Computed values

HSE06 run on SrSe2O5 (strontium diselenite) (space group P-1), (010) face, top layer O, then O and O, from the bulk band edges finished: ionization energy = 8.05 eV
r2SCAN run on Ba2Cd2Cu2S5 (space group C2/m), (100) face, top layer Ba, then S, from the bulk band edges finished: ionization energy = 3.85 eV
HSE06 run on MgHfO3 (magnesium hafnate) (space group R-3), (10-14) face, top layer a half-occupied layer of O, then 2 O and MgHf, from the bulk band edges finished: ionization energy = 8.38 eV
r2SCAN run on Al2AsP (space group P-4m2), (112) face, top layer Al2AsP, then Al2AsP, from the bulk band edges finished: ionization energy = 5.74 eV
r2SCAN run on Ag2Ga2SSe3 (space group C2), (001) face, top layer Ag, then Se, from the bulk band edges finished: ionization energy = 5.56 eV
r²SCAN+U run on O7Sc2V2 (space group P-1), (001) face, top layer O, then ScO, from the bulk band edges finished: ionization energy = 4.82 eV
r2SCAN run on orthorhombic lanthanum yttrium oxide (space group Pnma), (100) face, top layer 2 O, then LaO, from the bulk band edges finished: ionization energy = 5.73 eV
r²SCAN+U run on Co5O15Sr6 (space group C2), (001) face, top layer O, then SrCo, from the bulk band edges finished: ionization energy = 4.28 eV
HSE06 run on AsBeNa (space group P63/mmc), (11-24) face, top layer AsBeNa, then AsBeNa, from the bulk band edges finished: ionization energy = 4.74 eV
r²SCAN+U run on rhombohedral lanthanum ferrite, (11-20) face, top layer 2 O, then O, from the bulk band edges finished: ionization energy = 5.92 eV
HSE06 run on GaLaOS2 (space group Pbcm), (010) face, top layer S, then La, from the bulk band edges finished: ionization energy = 6.42 eV
r²SCAN+rVV10 run on Ba4Bi2O (space group I4mm), (103) face, top layer Bi, then 2 Ba, from the bulk band edges finished: ionization energy = 4.14 eV
r2SCAN run on Ba2InSbO6 (space group Fm-3m), (110) surface, ending in 2 O over Ba2InSbO2, from the bulk band edges finished: ionization energy = 6.40 eV
HSE06 run on As7In8P (space group F-43m), (110) face, top layer In4As3P, then In4As4, from the bulk band edges finished: ionization energy = 5.25 eV
HSE06 run on CdGaSbSe (space group R3m), (01-18) face, top layer Se, then CdGaSb, from the bulk band edges finished: ionization energy = 5.27 eV
r2SCAN run on orthorhombic barium disilicide, (001) face, top layer Ba, then 2 Si, from the bulk band edges finished: ionization energy = 3.07 eV
HSE06 run on CrO4Sn (space group P21/c), (001) face, top layer O, then O and CrSn, from the bulk band edges finished: ionization energy = 8.01 eV
HSE06 run on CdHgMg2Se4 (space group I-42m), (001) face, top layer Cd (out of HgCd), then 2 Se, from the bulk band edges finished: ionization energy = 6.25 eV
HSE06 run on Ba2Sb2Sr (space group P21/c), (010) face, top layer Ba, then Ba and Sr, from the bulk band edges finished: ionization energy = 2.93 eV
HSE06 run on BaTiO3 (barium titanate) (space group P63/mmc), (10-10) face, top layer a half-occupied layer of Ba2O2, then 2 O, from the bulk band edges finished: ionization energy = 5.05 eV
HSE06 run on C16H36Ag2N4O5 (space group C2), (001) face, top layer H, then H, CH, CH (out of CH2) and H, from the bulk band edges finished: ionization energy = 5.29 eV
HSE06 run on AgInSSe (space group I212121), (101) face, top layer Ag, then S, from the bulk band edges finished: ionization energy = 6.09 eV
r²SCAN+U run on Cr3MgO9 (space group Cc), (11-2) face, top layer a half-occupied layer of O, then MgO and CrO, from the bulk band edges finished: ionization energy = 6.29 eV
HSE06 run on AgInO5S (space group C2/c), (110) face, top layer O, then AgOS, from the bulk band edges finished: ionization energy = 8.11 eV
r²SCAN+rVV10 run on orthorhombic lead bromide, (101) face, top layer Br, then Pb, from the bulk band edges finished: ionization energy = 7.08 eV
r2SCAN run on HfRu2Si (space group Fm-3m), (100) face, top layer a half-occupied layer of Ru, then HfSi, from the bulk band edges finished: ionization energy = 3.24 eV
HSE06 run on O6Si2Ti (space group C2/c), (11-1) face, top layer O, then Si, from the bulk band edges finished: ionization energy = 9.57 eV
HSE06 run on AgLaO8Se2 (space group P-1), (010) face, top layer O, then O and AgO, from the bulk band edges finished: ionization energy = 8.02 eV
HSE06 run on Ba3O9TiWZn (space group P63mc), (11-20) face, top layer 2 O, then O, from the bulk band edges finished: ionization energy = 6.95 eV
r²SCAN+rVV10 run on BiFS2Sr (space group P4/nmm), (001) face, top layer S, then Bi, from the bulk band edges finished: ionization energy = 5.33 eV
HSE06 run on In2Se5 (space group I4/m), (100) surface, ending in 2 Se over In2Se, from the bulk band edges finished: ionization energy = 6.55 eV
r²SCAN+U run on O10UV3 (space group P-1), (100) face, top layer 2 O, then O, from the bulk band edges finished: ionization energy = 6.27 eV